Computed values

Co2TiSnO6 (R3)
functional: r2SCAN+rVV10
calculated energy gap: 1.13 eV